Simulation summary

Formula & Space group & Case & Method & Remark & Result \\
\hline
CaNi$_{4}$AsP$_{2}$ & P4/mmm, tetragonal & - & PBEsol+DMFT & - & maximum long-time d-shell magnetic moment in the paramagnetic phase 0.077 Bohr magnetons; maximum short-time (τ = 0) d-shell moment 0.979 Bohr magnetons \\
BaRhPtIn$_{2}$ intermetallic & P4/nmm, tetragonal & (100) slab, slab thickness = 4.6 Å & PBEsol+DMFT & - & maximum long-time d-shell magnetic moment in the paramagnetic phase 0.055 Bohr magnetons; maximum short-time (τ = 0) d-shell moment 1.091 Bohr magnetons; quasiparticle mass enhancement 1/Z 1.043 \\
strontium lanthanum cobalt hydride (SrLaCoH$_{6}$) & F$\bar{4}$3m, cubic & - & PBEsol+DMFT & - & maximum long-time d-shell magnetic moment in the paramagnetic phase 0.567 Bohr magnetons; maximum short-time (τ = 0) d-shell moment 1.365 Bohr magnetons \\
yttrium copper manganese telluride (YCuMnTe$_{3}$) & Cmcm, orthorhombic & freestanding sheet, 1 layer thick & PBEsol+DMFT & - & maximum long-time d-shell magnetic moment in the paramagnetic phase 4.195 Bohr magnetons; maximum short-time (τ = 0) d-shell moment 4.253 Bohr magnetons \\
stannite CZGeS & I$\bar{4}$2m, tetragonal & vanadium-on-Ge substitution, 1/4 substitution & PBEsol+DMFT & - & maximum long-time d-shell magnetic moment in the paramagnetic phase 1.333 Bohr magnetons; maximum short-time (τ = 0) d-shell moment 2.052 Bohr magnetons \\
thortveitite-type scandium digermanate & C2/m, monoclinic & Cu-on-Ge substitution, 25% Cu doping & PBEsol+DMFT & - & maximum long-time d-shell magnetic moment in the paramagnetic phase 0.536 Bohr magnetons; maximum short-time (τ = 0) d-shell moment 1.016 Bohr magnetons \\
Y$_{3}$Ru$_{4}$Bi intermetallic & C2/m, monoclinic & - & PBEsol+DMFT & - & maximum long-time d-shell magnetic moment in the paramagnetic phase 0.081 Bohr magnetons; maximum short-time (τ = 0) d-shell moment 1.446 Bohr magnetons; quasiparticle mass enhancement 1/Z 1.126 \\
double perovskite Sr$_{2}$GdRuO$_{6}$ & - & neutral antisite Sr on the Ru sublattice, 40-atom supercell & PBEsol+DMFT & not the ground state & maximum long-time d-shell magnetic moment in the paramagnetic phase 2.241 Bohr magnetons; maximum short-time (τ = 0) d-shell moment 2.584 Bohr magnetons \\
nickel antimonide (Ni$_{3}$Sb) & Pm$\bar{3}$n, cubic & Pb-on-Sb substitution, 1/8 substitution & PBEsol+DMFT & - & maximum long-time d-shell magnetic moment in the paramagnetic phase 0.133 Bohr magnetons; maximum short-time (τ = 0) d-shell moment 0.976 Bohr magnetons \\
cobalt tin fluoride (CoSnF$_{6}$) & R$\bar{3}$, rhombohedral & Fe-on-Co substitution, 1/4 substitution & PBEsol+DMFT & - & maximum long-time d-shell magnetic moment in the paramagnetic phase 3.908 Bohr magnetons; maximum short-time (τ = 0) d-shell moment 3.920 Bohr magnetons \\
LiNi$_{14}$Au$_{5}$ intermetallic & I4/m, tetragonal & - & PBEsol+DMFT & - & maximum long-time d-shell magnetic moment in the paramagnetic phase 0.376 Bohr magnetons; maximum short-time (τ = 0) d-shell moment 1.024 Bohr magnetons \\
ScZrTiAl intermetallic & P4/nmm, tetragonal & (100) slab, slab thickness = 4.2 Å & PBEsol+DMFT & - & maximum long-time d-shell magnetic moment in the paramagnetic phase 0.286 Bohr magnetons; maximum short-time (τ = 0) d-shell moment 1.684 Bohr magnetons; quasiparticle mass enhancement 1/Z 1.089 \\
trichromium dicarbide (Cr$_{3}$C$_{2}$) & Cmcm, orthorhombic & (110) slab, slab thickness = 8.0 Å & PBEsol+DMFT & - & maximum long-time d-shell magnetic moment in the paramagnetic phase 0.732 Bohr magnetons; maximum short-time (τ = 0) d-shell moment 2.121 Bohr magnetons; quasiparticle mass enhancement 1/Z 1.448 \\
Mn$_{3}$Co$_{4}$Al intermetallic & I4/mmm, tetragonal & neutral antisite Co on the Al sublattice, 32-atom supercell & PBEsol+DMFT & - & maximum long-time d-shell magnetic moment in the paramagnetic phase 3.265 Bohr magnetons; maximum short-time (τ = 0) d-shell moment 3.482 Bohr magnetons \\
VW$_{4}$CN$_{4}$ & P3m1, trigonal & F-on-N substitution (site 4 of 4), 1/16 substitution & PBEsol+DMFT & - & maximum long-time d-shell magnetic moment in the paramagnetic phase 0.144 Bohr magnetons; maximum short-time (τ = 0) d-shell moment 1.718 Bohr magnetons \\
manganese germanide (Mn$_{2}$Ge) & I4/mmm, tetragonal & - & PBEsol+DMFT & - & maximum long-time d-shell magnetic moment in the paramagnetic phase 2.047 Bohr magnetons; maximum short-time (τ = 0) d-shell moment 2.713 Bohr magnetons \\